- zincblende GaSb, silicon in an interstitial position (Si_i): r2SCAN+rVV10 with HSE06 band edges (remark: an unsure finite-size correction; a lower state may be missing; a charge may not be stable; such peaks were too low in GaN) emission peak energy for radiative hole capture in charge state +1 0.29 eV
- isolated neutral Se–Y diatomic system, lowest potential curve found, separated-atom asymptote set to zero: scalar-relativistic MP2 (remark: not checked against measurements) pair potential V(r) at r = 1 Å 169.4 eV, pair potential V(r) at r = 1.1 Å 112.4 eV, pair potential V(r) at r = 1.2 Å 74.74 eV, pair potential V(r) at r = 1.4 Å 33.05 eV, pair potential V(r) at r = 1.5 Å 21.26 eV, pair potential V(r) at r = 1.6 Å 12.71 eV
- isolated neutral Na–Ca diatomic system, lowest electronic state found, positive when Ca carries the partial positive charge: scalar-relativistic r2SCAN dipole moment function μ(R) at R = 0.4 Å 0.34 D, dipole moment function μ(R) at R = 0.45 Å 0.16 D, dipole moment function μ(R) at R = 0.5 Å 0.30 D, dipole moment function μ(R) at R = 0.6 Å 0.49 D, dipole moment function μ(R) at R = 0.7 Å 1.09 D, dipole moment function μ(R) at R = 0.8 Å 2.76 D
- bare Ru(0001), surface Ru atom (bonded to 9 Ru, and to S of the adsorbate; 0.1 Å above the adsorbate-free surface's top heavy atom; one of 2 alike) beside intact adsorbed EtSH, coverage 0.99 per nm²: RPBE ΔSCF on r2SCAN+rVV10 geometries (remark: its lab check passed, but had no case like this; at best metastable, as a reacted form is lower) Ru 3d5/2 XPS peak position on a Fermi-referenced binding-energy scale calibrated with one measured line 279.77 eV, Ru 3d5/2 CLS relative to the substrate component -0.23 eV
- amorphous phase of In-Ga-Zn-O with 3:1:2 cation stoichiometry, O atom (bonded to 1 In, 1 Ga and 2 Zn; 3.12 Å from the defect) at an O vacancy holding one H (charge +1; as H on metal; the missing O was bonded to 2 In, 1 Ga and 1 Zn; nearest metals Zn at 1.8 Å, In at 2.0 Å, In at 2.1 Å, Ga at 2.8 Å and Ga at 3.5 Å): r²SCAN (remark: not checked against measurements; a learned potential made the glass; without the cell's charged background, about 0.2 eV higher per unit of positive charge; with the core hole its sign may differ) initial-state O 1s binding energy relative to the average for oxygen in the defect-free film -0.43 eV, ΔE_B(O 1s, initial state) with respect to the same site in the defect-free cell -0.06 eV
- gas-phase ion-pair formation e⁻ + SiMe(OMe)3 → SiMe(OMe)2⁺ + OCH3⁻ + e⁻: ωB97M-V//ωB97X-D3(BJ) (remark: not checked against measurements) thermochemical threshold E_th(0 K) 9.62 eV
- a-In-Zn-O (cation ratio In:Zn = 1:1), O atom (bonded to 4 In; 3.14 Å from the defect) at interstitial H (charge -1; as a hydroxyl; nearest metals Zn at 2.7 Å, In at 2.7 Å, In at 2.8 Å, Zn at 2.8 Å and In at 3.0 Å): HSE06 on r2SCAN geometries (remark: such values missed their lab check; a learned potential made the glass; it may ionize in a larger cell; metals trap two of the electrons, and in HSE06 such forms are almost never as stable as charge +1; includes a lasting rearrangement of the glass) ¹⁷O quadrupolar coupling constant C_Q -1.03 MHz
- Si-doped wurtzite AlN with Si on 6.25% of cation sites and charge-compensating vacancies on 2.08% of cation sites, stress-free, Al44Si3N48 SQS supercell, one configuration: r2SCAN+rVV10 (remark: this method missed its lab check) piezoelectric coupling coefficient k_t^2 6.9 %